At the r²SCAN level, monoclinic ordered SnGe$_{0.5}$Si$_{1.5}$N$_{4}$ [Pm, no. 6] (+2.4% uniaxial strain along [001], other dimensions held) shows an average nearest-neighbour interatomic distance of 1.817 Å, a shortest N–X distance (X in the first shell) of 1.745 Å and a longest N bond length in the first coordination shell of 2.028 Å.
At the GGA-PBEsol level, SrMgSe2 [R-3m] (-2.25% biaxial strain in the (0001) plane, other dimensions held) shows an average nearest-neighbour interatomic distance of 2.811 Å, a shortest Mg–X distance (X in the first shell) of 2.746 Å and a longest Mg bond length in the first coordination shell of 2.746 Å.
According to PBE+D3(BJ), rhombohedral ordered InSe$_{0.5}$S$_{0.5}$ [R3m, no. 160] (+2.25% shear strain between [1-100] and [0001]) has an average nearest-neighbour interatomic distance of 2.597 Å, a shortest Se–X distance (X in the first shell) of 2.638 Å and a longest Se bond length in the first coordination shell of 2.642 Å.
According to rev-vdW-DF2, trigonal PbBrI [P3m1, no. 156] (+1.6% biaxial strain in the (0001) plane, other dimensions held) has an average nearest-neighbour interatomic distance of 3.142 Å, a shortest Pb–X distance (X in the first shell) of 3.086 Å and a longest Pb bond length in the first coordination shell of 3.254 Å.
According to rev-vdW-DF2, trigonal ordered Mo$_{0.5}$W$_{0.5}$S$_{2}$ [P$\bar{3}$m1, no. 164] (on the lattice of MoWSe4) has an average nearest-neighbour interatomic distance of 2.447 Å and an average nearest-neighbor distance at the 3-coordinate S site of 2.447 Å.
At the r²SCAN level, cubic Sr$_{2}$TiSnO$_{6}$ [Fm$\bar{3}$m, no. 225] (on the lattice of Sr2ZrSnO6) shows an average nearest-neighbour interatomic distance of 2.196 Å and an average nearest-neighbor distance at the 6-coordinate Ti site of 2.008 Å.
At the PBE+D3(BJ) level, SnNb2S6 [P-3m1] (on the lattice of SnPt2S6) shows an average nearest-neighbour interatomic distance of 2.520 Å and an average nearest-neighbor distance at the 6-coordinate Nb site of 2.508 Å.
According to GGA-PBEsol, tetragonal tantalum dioxyfluoride (TaO$_{2}$F) [P4/mmm, no. 123] (+1.5% uniaxial strain along [110], other dimensions held) has an average nearest-neighbour interatomic distance of 1.967 Å, a shortest O–X distance (X in the first shell) of 1.946 Å and a longest O bond length in the first coordination shell of 1.946 Å.
According to GGA-PBE, MnP-type palladium monosilicide [Pnma, no. 62] (+1.5% biaxial strain in the (001) plane, other dimensions held) has an average nearest-neighbour interatomic distance of 2.473 Å, a shortest Si–X distance (X in the first shell) of 2.473 Å and a longest Si bond length in the first coordination shell of 2.836 Å.
According to LDA, Pb3S2Te [I4/mmm] (-1.5% uniaxial strain along [001], other dimensions held) has an average nearest-neighbour interatomic distance of 2.884 Å, a shortest Pb–X distance (X in the first shell) of 2.835 Å and a longest Pb bond length in the first coordination shell of 3.104 Å.
According to GGA-PBEsol, orthorhombic ordered Sn$_{0.7}$Si$_{0.3}$ [Imm2, no. 44] (+2% biaxial strain in the (001) plane, other dimensions held) has an average nearest-neighbour interatomic distance of 2.790 Å, a shortest Sn–X distance (X in the first shell) of 2.731 Å and a longest Sn bond length in the first coordination shell of 3.214 Å.
At the GGA-PBEsol level, trigonal KCdLuH$_{6}$ [P3m1, no. 156] (on the lattice of KMgLuH6) shows an average nearest-neighbour interatomic distance of 2.020 Å and an average nearest-neighbor distance at the 6-coordinate Cd site of 1.963 Å.
At the r²SCAN level, a sheet of MoSSe (+3% biaxial strain in its plane) shows an average nearest-neighbour interatomic distance of 2.475 Å, a separation of the outermost nuclei along the surface normal of 3.145 Å, a shortest S–X distance (X in the first shell) of 2.440 Å and a longest S bond length in the first coordination shell of 2.440 Å.
At the GGA-PBEsol level, tetragonal AgIn$_{2}$Sn$_{2}$ [I4mm, no. 107] (-2.25% biaxial strain in the (001) plane, other dimensions held) shows an average nearest-neighbour interatomic distance of 3.053 Å, a shortest Sn–X distance (X in the first shell) of 2.998 Å and a longest Sn bond length in the first coordination shell of 3.353 Å.
According to PBE+D3(BJ), hexagonal ordered Ta$_{0.5}$Nb$_{0.5}$STe [P$\bar{6}$m2, no. 187] (+3% biaxial strain in the (0001) plane, other dimensions held) has an average nearest-neighbour interatomic distance of 2.654 Å, a shortest Te–X distance (X in the first shell) of 2.784 Å and a longest Te bond length in the first coordination shell of 2.784 Å.
At the GGA-PBEsol level, rhombohedral HgGaAlO$_{4}$ [R3m, no. 160] (+3% shear strain between [11-20] and [0001]) (remark: doubtful: the cells may differ in a second way, such as a distortion that only some of them made, so their differences needn't come from the stated change) shows an average nearest-neighbour interatomic distance of 1.953 Å, a shortest Al–X distance (X in the first shell) of 1.969 Å and a longest Al bond length in the first coordination shell of 2.081 Å.
At the GGA-PBE level, monoclinic GeTiO$_{4}$ [P2$_{1}$, no. 4] (on the lattice of GeSiO4) shows an average nearest-neighbour interatomic distance of 1.758 Å and an average nearest-neighbor distance at the 4-coordinate Ti site of 1.811 Å.
According to PBE+D3(BJ), 1T-titanium diselenide (-3.6% biaxial strain in the (0001) plane, other dimensions held) has an average nearest-neighbour interatomic distance of 2.513 Å, a shortest Ti–X distance (X in the first shell) of 2.513 Å and a longest Ti bond length in the first coordination shell of 2.513 Å.
According to GGA-PBEsol, hexagonal close-packed zirconium (remark: doubtful) has an average nearest-neighbour interatomic distance of 3.152 Å and an average nearest-neighbor distance at the 12-coordinate Zr site of 3.168 Å.
According to GGA-PBE, hexagonal RhCo$_{4}$Ag [P$\bar{6}$, no. 174] (+4.5% biaxial strain in the (10-10) plane, other dimensions held) has an average nearest-neighbour interatomic distance of 2.559 Å, a shortest Rh–X distance (X in the first shell) of 2.618 Å and a longest Rh bond length in the first coordination shell of 2.760 Å.
According to GGA-PBEsol, trigonal InGa$_{2}$AsSb$_{2}$ [P3m1, no. 156] (+2.25% shear strain between [0001] and [1-100]) has an average nearest-neighbour interatomic distance of 2.614 Å, a shortest As–X distance (X in the first shell) of 2.580 Å and a longest As bond length in the first coordination shell of 2.624 Å.
According to GGA-PBEsol, hexagonal manganese(II) telluride (MnTe) [P6$_{3}$/mmc, no. 194] (-1.5% biaxial strain in the (0001) plane, other dimensions held) has an average nearest-neighbour interatomic distance of 2.738 Å, a shortest Te–X distance (X in the first shell) of 2.738 Å and a longest Te bond length in the first coordination shell of 2.738 Å.
At the GGA-PBE level, tetragonal LuAgOS [I$\bar{4}$m2, no. 119] (remark: doubtful) shows an average nearest-neighbour interatomic distance of 2.455 Å and a c lattice constant of 10.69 Å.
According to r²SCAN, Si2GeO6 [C2] (+2.4% biaxial strain in the (001) plane, other dimensions held) has an average nearest-neighbour interatomic distance of 1.632 Å, a shortest Ge–X distance (X in the first shell) of 1.737 Å and a longest Ge bond length in the first coordination shell of 1.739 Å.